According to r2SCAN+U shifted to the HSE06 gap, Mo<sub>2</sub>YBa<sub>3</sub>O<sub>9</sub> (Cm, No. 8) has a zero-frequency electronic refractive index of 2.44, an electronic dielectric constant of 5.95, a n at 589 nm of 1.57, a birefringence in the long-wavelength limit of 0.079, a Δn at 589 nm of 0.190 and a direct optical absorption onset E<sub>onset</sub> at 1 μm⁻¹ of 1.72 eV. According to r2SCAN+rVV10 shifted to the HSE06 gap, SiICl<sub>2</sub> (C2/m, No. 12) has a zero-frequency electronic refractive index of 1.81, an electronic dielectric constant of 3.26, a n at 589 nm of 1.85, a birefringence in the long-wavelength limit of 0.206, a Δn at 589 nm of 0.235 and a reciprocal dispersive power of 27. According to r2SCAN shifted to the HSE06 gap, Nb<sub>2</sub>Bi<sub>2</sub>BaO<sub>9</sub> (Cmc2<sub>1</sub>, No. 36) has a zero-frequency electronic refractive index of 2.24, an electronic dielectric constant of 5.04, a n at 589 nm of 2.32, a birefringence in the long-wavelength limit of 0.003, a Δn at 589 nm of 0.006 and a reciprocal dispersive power of 24. According to r2SCAN+rVV10 shifted to the HSE06 gap, Sn<sub>2</sub>HgI<sub>4</sub> (R-3m, No. 166) has a zero-frequency electronic refractive index of 2.66, an electronic dielectric constant of 7.07, a n at 589 nm of 3.02, a birefringence in the long-wavelength limit of 0.011, a Δn at 589 nm of 0.055 and a direct optical absorption onset E<sub>onset</sub> at 1 μm⁻¹ of 2.40 eV. According to r2SCAN+rVV10 shifted to the HSE06 gap, Er<sub>2</sub>SiBr<sub>2</sub> (P-3m1, No. 164) has a zero-frequency electronic refractive index of 3.70, an electronic dielectric constant of 13.7, a n at 589 nm of 2.08, a birefringence in the long-wavelength limit of 1.438, a Δn at 589 nm of 1.271 and a direct optical absorption onset E<sub>onset</sub> at 1 μm⁻¹ of 0.76 eV. At the r2SCAN+rVV10 shifted to the HSE06 gap level, Ge(BF4)2 (C2) shows a zero-frequency electronic refractive index of 1.50, an electronic dielectric constant of 2.24, a n at 589 nm of 1.51, a birefringence in the long-wavelength limit of 0.036, a Δn at 589 nm of 0.039 and a reciprocal dispersive power of 59. At the r2SCAN+rVV10 shifted to the HSE06 gap level, K2HgTeSe (P21/m) shows a zero-frequency electronic refractive index of 2.39, an electronic dielectric constant of 5.71, a n at 589 nm of 2.71, a birefringence in the long-wavelength limit of 0.458, a Δn at 589 nm of 0.648 and a direct optical absorption onset E<sub>onset</sub> at 1 μm⁻¹ of 1.70 eV. At the r2SCAN shifted to the HSE06 gap level, Cd(BF4)2 (C2/c) shows a zero-frequency electronic refractive index of 1.38, an electronic dielectric constant of 1.89, a n at 589 nm of 1.38, a birefringence in the long-wavelength limit of 0.011, a Δn at 589 nm of 0.011 and a reciprocal dispersive power of 120. According to r2SCAN+rVV10 shifted to the HSE06 gap, C<sub>24</sub>H<sub>40</sub>CoN<sub>2</sub>Si<sub>2</sub> (P-1, No. 2) has a zero-frequency electronic refractive index of 1.69, an electronic dielectric constant of 2.86, a n at 589 nm of 1.73, a birefringence in the long-wavelength limit of 0.072, a Δn at 589 nm of 0.090 and a direct optical absorption onset E<sub>onset</sub> at 1 μm⁻¹ of 3.82 eV. At the r2SCAN shifted to the HSE06 gap level, Cu<sub>3</sub>Ba<sub>2</sub>NaS<sub>5</sub> (C2/m, No. 12) shows a zero-frequency electronic refractive index of 2.35, an electronic dielectric constant of 5.51, a n at 589 nm of 2.54, a birefringence in the long-wavelength limit of 0.093, a Δn at 589 nm of 0.126 and a direct optical absorption onset E<sub>onset</sub> at 1 μm⁻¹ of 2.14 eV. According to r2SCAN shifted to the HSE06 gap + SOC, IrTlPbH6 (P3m1) has a zero-frequency electronic refractive index of 2.63, an electronic dielectric constant of 6.91, a n at 589 nm of 2.91, a birefringence in the long-wavelength limit of 0.223, a Δn at 589 nm of 0.264 and a direct optical absorption onset E<sub>onset</sub> at 1 μm⁻¹ of 2.64 eV. At the r2SCAN+rVV10 shifted to the HSE06 gap level, C<sub>5</sub>H<sub>5</sub>O<sub>2</sub>N<sub>3</sub> (P2<sub>1</sub>/m, No. 11) shows a zero-frequency electronic refractive index of 1.71, an electronic dielectric constant of 2.92, a n at 589 nm of 1.74, a birefringence in the long-wavelength limit of 0.343, a Δn at 589 nm of 0.371 and a reciprocal dispersive power of 39. According to r2SCAN shifted to the HSE06 gap + SOC, SnRaK<sub>2</sub>Po<sub>4</sub> (I-42m, No. 121) has a zero-frequency electronic refractive index of 2.94, an electronic dielectric constant of 8.67, a n at 589 nm of 2.24, a birefringence in the long-wavelength limit of 0.028, a Δn at 589 nm of 0.121 and a direct optical absorption onset E<sub>onset</sub> at 1 μm⁻¹ of 1.09 eV. At the r2SCAN+U shifted to the HSE06 gap level, Na2LiMn(CO3)(PO4) (P21/m) shows a zero-frequency electronic refractive index of 1.57, an electronic dielectric constant of 2.47, a n at 589 nm of 1.59, a birefringence in the long-wavelength limit of 0.077, a Δn at 589 nm of 0.080 and a reciprocal dispersive power of 64. According to r2SCAN+rVV10 shifted to the HSE06 gap, ZnAgRbCl<sub>4</sub> (P2<sub>1</sub>/m, No. 11) has a zero-frequency electronic refractive index of 1.74, an electronic dielectric constant of 3.04, a n at 589 nm of 1.77, a birefringence in the long-wavelength limit of 0.036, a Δn at 589 nm of 0.038 and a reciprocal dispersive power of 43. At the r2SCAN+rVV10 shifted to the HSE06 gap level, HgK<sub>2</sub>GeCl<sub>6</sub> (R3, No. 146) shows a zero-frequency electronic refractive index of 2.09, an electronic dielectric constant of 4.35, a n at 589 nm of 2.38, a birefringence in the long-wavelength limit of 0.031, a Δn at 589 nm of 0.043 and a direct optical absorption onset E<sub>onset</sub> at 1 μm⁻¹ of 2.61 eV. According to r2SCAN+U shifted to the HSE06 gap, TaMn<sub>2</sub>Ba<sub>3</sub>O<sub>9</sub> (C2/m, No. 12) has a zero-frequency electronic refractive index of 2.58, an electronic dielectric constant of 6.64, a birefringence in the long-wavelength limit of 0.537, a Δn at 589 nm of 0.511, a direct optical absorption onset E<sub>onset</sub> at 1 μm⁻¹ of 1.79 eV and a calculated absorption edge offset above E<sub>g</sub> of 0.03 eV. According to r2SCAN shifted to the HSE06 gap, InHfF5 (P21/c) has a zero-frequency electronic refractive index of 1.80, an electronic dielectric constant of 3.23, a n at 589 nm of 1.85, a birefringence in the long-wavelength limit of 0.062, a Δn at 589 nm of 0.099 and a reciprocal dispersive power of 19. According to r2SCAN+rVV10 shifted to the HSE06 gap, BiIn3Se6 (P21/m) has a zero-frequency electronic refractive index of 3.22, an electronic dielectric constant of 10.4, a n at 589 nm of 4.07, a birefringence in the long-wavelength limit of 0.177, a Δn at 589 nm of 0.239 and a direct optical absorption onset E<sub>onset</sub> at 1 μm⁻¹ of 1.95 eV. According to r2SCAN+rVV10 shifted to the HSE06 gap, C<sub>12</sub>H<sub>14</sub>N<sub>4</sub>O<sub>3</sub> (P-1, No. 2) has a zero-frequency electronic refractive index of 1.70, an electronic dielectric constant of 2.90, a n at 589 nm of 1.74, a birefringence in the long-wavelength limit of 0.294, a Δn at 589 nm of 0.333 and a reciprocal dispersive power of 28. At the r2SCAN+rVV10 shifted to the HSE06 gap level, BaSr4S5 (Immm) shows a zero-frequency electronic refractive index of 2.08, an electronic dielectric constant of 4.33, a n at 589 nm of 2.16, a birefringence in the long-wavelength limit of 0.002, a Δn at 589 nm of 0.002 and a reciprocal dispersive power of 18. According to r2SCAN+rVV10 shifted to the HSE06 gap, MgBiNaBr<sub>6</sub> (P-31c, No. 163) has a zero-frequency electronic refractive index of 2.03, an electronic dielectric constant of 4.11, a n at 589 nm of 2.11, a birefringence in the long-wavelength limit of 0.056, a Δn at 589 nm of 0.066 and a reciprocal dispersive power of 17. At the r2SCAN shifted to the HSE06 gap level, monoclinic Cs3Rb2KF6 (C2/m, monoclinic) shows a zero-frequency electronic refractive index of 1.48, an electronic dielectric constant of 2.20, a n at 589 nm of 1.49, a birefringence in the long-wavelength limit of 0.003, a Δn at 589 nm of 0.003 and a reciprocal dispersive power of 82. At the r2SCAN+rVV10 shifted to the HSE06 gap level, KCd2Cl5 (Cmcm) shows a zero-frequency electronic refractive index of 1.79, an electronic dielectric constant of 3.21, a n at 589 nm of 1.82, a birefringence in the long-wavelength limit of 0.021, a Δn at 589 nm of 0.024 and a reciprocal dispersive power of 35. According to r2SCAN+rVV10 shifted to the HSE06 gap, InBr (Cmcm, No. 63) has a zero-frequency electronic refractive index of 2.72, an electronic dielectric constant of 7.40, a n at 589 nm of 3.14, a birefringence in the long-wavelength limit of 0.316, a Δn at 589 nm of 0.521 and a direct optical absorption onset E<sub>onset</sub> at 1 μm⁻¹ of 1.71 eV. When InBr (Cmcm) is measured, the electronic permittivity is 6.5. According to r2SCAN+rVV10 shifted to the HSE06 gap, HgKRbSe (F-43m, No. 216) has a zero-frequency electronic refractive index of 2.39, an electronic dielectric constant of 5.72, a n at 589 nm of 2.75, a direct optical absorption onset E<sub>onset</sub> at 1 μm⁻¹ of 2.75 eV, a calculated absorption edge offset above E<sub>g</sub> of 0.10 eV and a direct optical absorption onset E<sub>onset</sub> at 10 μm⁻¹ of 2.91 eV. At the r2SCAN shifted to the HSE06 gap level, RhNaP<sub>2</sub>O<sub>7</sub> (P2<sub>1</sub>, No. 4) shows a zero-frequency electronic refractive index of 1.79, an electronic dielectric constant of 3.19, a n at 589 nm of 1.82, a birefringence in the long-wavelength limit of 0.079, a Δn at 589 nm of 0.096 and a reciprocal dispersive power of 27. At the r2SCAN+U shifted to the HSE06 gap level, Ti<sub>4</sub>Cr<sub>2</sub>O<sub>11</sub> (P-1, No. 2) shows a zero-frequency electronic refractive index of 2.36, an electronic dielectric constant of 5.59, a n at 589 nm of 2.48, a birefringence in the long-wavelength limit of 0.139, a Δn at 589 nm of 0.152 and a reciprocal dispersive power of 15. At the r2SCAN+U shifted to the HSE06 gap level, Ti<sub>3</sub>Fe<sub>5</sub>O<sub>12</sub> (P1, No. 1) shows a zero-frequency electronic refractive index of 2.39, an electronic dielectric constant of 5.73, a n at 589 nm of 2.61, a birefringence in the long-wavelength limit of 0.137, a Δn at 589 nm of 0.162 and a direct optical absorption onset E<sub>onset</sub> at 1 μm⁻¹ of 1.69 eV. According to r2SCAN shifted to the HSE06 gap, NpPtMgO<sub>6</sub> (P-31c, No. 163) has a zero-frequency electronic refractive index of 2.37, an electronic dielectric constant of 5.62, a n at 589 nm of 2.49, a birefringence in the long-wavelength limit of 0.316, a Δn at 589 nm of 0.373 and a reciprocal dispersive power of 15. At the r2SCAN shifted to the HSE06 gap level, K2(PF6)F2 (C2/m) shows a zero-frequency electronic refractive index of 1.36, an electronic dielectric constant of 1.86, a n at 589 nm of 1.37, a birefringence in the long-wavelength limit of 0.136, a Δn at 589 nm of 0.159 and a reciprocal dispersive power of 43. According to r2SCAN shifted to the HSE06 gap, Ca<sub>4</sub>N<sub>2</sub>Se (Cmcm, No. 63) has a zero-frequency electronic refractive index of 2.38, an electronic dielectric constant of 5.66, a n at 589 nm of 2.70, a birefringence in the long-wavelength limit of 0.045, a Δn at 589 nm of 0.016 and a direct optical absorption onset E<sub>onset</sub> at 1 μm⁻¹ of 1.98 eV.